[r2SCAN meta-GGA] 3C-silicon carbide in No. 216, Al_Si center, net charge -1 e: nearest-neighbor Al–C distance (4 C atoms) = 1.97 angstrom, radial force constant k_r between Al and each of its 4 nearest C neighbours = 8.8 eV/Å²